1. hydroxylated α-Al2O3(0001), with 5.1 terminal OH and 5.1 bridging OH per nm², reaction O-H* + HfCl4 → O-HfCl3* + HCl (first ligand exchange), A_cell = 1.37 nm²: HSE06-D3(BJ)//r2SCAN+rVV10 (remark: r2SCAN+rVV10 missed its lab check on barriers; a higher saddle may lie on the way) transition-state energy (relative to the separated reactants) -0.59 eV, reverse barrier (from the adsorbed products) 0.23 eV
2. bare Ru(0001), reaction HfCp(NMe2)3 → Hf(C5H5)(NMe2)2* + NMe2* (HfCp(NMe2)3 = (cyclopentadienyl)tris(dimethylamido)hafnium) at a full inhibitor layer of benzaldehyde (bound by benzaldehyde → C7H5O* + ½ H2; 2.5 per nm²), less one molecule per cell,, 1.57 nm² cell: optB88-vdW//r2SCAN+rVV10 (remark: not checked against measurements) transition-state energy (relative to the separated reactants) 0.82 eV, activation barrier (from the adsorbed state) 2.09 eV, shift of the transition-state energy by the inhibitor (inhibited less uninhibited surface, each at its best site) 2.52 eV, reaction energy (from the separated reactants to the adsorbed products) 0.32 eV
3. amorphous Ta2O5 with 4.7 OH/nm², reaction O-H* + MoO2Cl2 → O-MoO2Cl* + HCl at a full inhibitor layer of (dimethylamino)trimethylsilane (bound by SiMe3(NMe2) + H* → SiC3H9* + C2H7N; 3.9 per nm²), in-plane cell area 1.27 nm²: rev-vdW-DF2//r2SCAN+rVV10 (remark: not checked against measurements; from a constrained structure, not a true saddle; one patch of a glass that a learned potential made; the constraint may raise the top; the slab has a lower form; the true top may be higher) transition-state energy (relative to the separated reactants) 2.37 eV, activation barrier (from the adsorbed state) 2.72 eV, shift of the transition-state energy by the inhibitor (inhibited less uninhibited surface, each at its best site) 3.50 eV
4. bare Cu(111) surface, reaction [C2H5O]* + HfCp(NMe2)3 → NMe2* + [C2H5O]Hf(C5H5)(NMe2)2 (HfCp(NMe2)3 = (cyclopentadienyl)tris(dimethylamido)hafnium) at a full inhibitor layer of ethanol (bound by EtOH → C2H5O* + ½ H2; 4.7 per nm²), in-plane cell area 1.48 nm²: rev-vdW-DF2//r2SCAN+rVV10 (remark: not checked against measurements; an unconfirmed saddle) transition-state energy (relative to the separated reactants) 0.80 eV, activation barrier (from the adsorbed state) 1.22 eV
5. bare Mo(110) surface, reaction Mo(MeCp)(CO)2(NO) → O* + C8H7MoNO2* (Mo(MeCp)(CO)2(NO) = dicarbonyl(methylcyclopentadienyl)(nitrosyl)molybdenum) at a full inhibitor layer of butanethiol (bound by BuSH → C4H9S* + ½ H2; 5.9 per nm²), in-plane cell area 1.54 nm²: rev-vdW-DF2//r2SCAN+rVV10 (remark: not checked against measurements; the top may be a constrained point on the way into the layer) transition-state energy (relative to the separated reactants) 3.80 eV, shift of the transition-state energy by the inhibitor (inhibited less uninhibited surface, each at its best site) 9.95 eV
6. β-Si3N4(0001) surface terminated with 6.0 OH nm⁻² and 6.0 NH nm⁻², reaction [C4H12NSi]* + Ru(tmm)(CO)3 → [C4H12NSi]Ru(tmm)(CO)2* + CO (Ru(tmm)(CO)3 = tricarbonyl(trimethylenemethane)ruthenium) at a full inhibitor layer of bis(dimethylamino)dimethylsilane (bound by SiMe2(NMe2)2 + H* → SiC4H12N* + C2H7N; 2.0 per nm²), less one molecule per cell,, in-plane cell area 1.50 nm²: r2SCAN+rVV10 (remark: not checked against measurements; an unconfirmed saddle; the slab has a lower form) transition-state energy (relative to the separated reactants) 1.68 eV, activation barrier (from the adsorbed state) 2.38 eV
7. amorphous SiO2 with 4.1 OH per nm², reaction O-H* + Ru(EtCp)2 → O-Ru(EtCp)* + EtCpH (Ru(EtCp)2 = bis(ethylcyclopentadienyl)ruthenium) at a full inhibitor layer of (diethylamino)trimethylsilane (bound by SiMe3(NEt2) + H* → SiC3H9* + C4H11N; 2.8 per nm²), 1.45 nm² cell: r2SCAN+rVV10 (remark: not checked against measurements; from a constrained structure, not a true saddle; one patch of a glass that a learned potential made; the slab has a lower form) transition-state energy (relative to the separated reactants) 4.93 eV, activation barrier (from the adsorbed state) 5.54 eV
8. ZrO2 glass, reaction Zr-O + H2O → Zr-OH + H-O of one molecule with one Zr-O bond, representative scissile bond of 2.05 Å, attacked Zr center 7-fold coordinated by O, departing O 3-fold by Zr, angled 98° and 140° from that bond: rev-vdW-DF2 on r2SCAN+rVV10 geometries (remark: barely checked against measurements; a learned potential made the glass; other bonds change too; probably about 0.2 eV too low, to judge by coupled cluster on molecules; the search is unsure in glasses with a metal; the attacked bond doesn't fully break) transition-state energy (relative to the free gas and the empty glass) 1.72 eV, activation barrier (from the molecule's lowest state beside the bond) 0.17 eV
9. amorphous HfO2 with 6.7 OH/nm², reaction O-[C4H12NSi]* + Hf(NMe2)4 → O-Hf(NMe2)3* + [C4H12NSi]NMe2 (Hf(NMe2)4 = tetrakis(dimethylamido)hafnium) at a full inhibitor layer of bis(dimethylamino)dimethylsilane (bound by SiMe2(NMe2)2 + H* → SiC4H12N* + C2H7N; 1.7 per nm²), less one molecule per cell,, in-plane cell area 1.19 nm²: r2SCAN+rVV10 (remark: not checked against measurements; from a constrained structure, not a true saddle; one patch of a glass that a learned potential made) transition-state energy (relative to the separated reactants) -0.34 eV, activation barrier (from the adsorbed state) 1.11 eV
10. bare W(110) surface, reaction Hf(NMe2)4 → C8H23HfN4* + H* (by C-H scission; Hf(NMe2)4 = tetrakis(dimethylamido)hafnium) at a full inhibitor layer of benzotriazole (bound by benzotriazole → C6H5N3*; 2.0 per nm²), in-plane cell area 1.48 nm²: r2SCAN+rVV10 (remark: not checked against measurements) transition-state energy (relative to the separated reactants) -0.28 eV, activation barrier (from the adsorbed state) 0.85 eV, shift of the transition-state energy by the inhibitor (inhibited less uninhibited surface, each at its best site) 3.34 eV, reaction energy (from the separated reactants to the adsorbed products) -0.75 eV
11. TiN(111) surface with a full O monolayer at bulk-continuation N sites, one in three O present as O-H, reaction O-H* + Si(nPr)(OMe)3 → O-Si(nPr)(OMe)2* + MeOH (Si(nPr)(OMe)3 = trimethoxy(propyl)silane), in-plane cell area 0.93 nm²: RPBE//r2SCAN+rVV10 (remark: r2SCAN+rVV10 missed its lab check on barriers) transition-state energy (relative to the separated reactants) 1.74 eV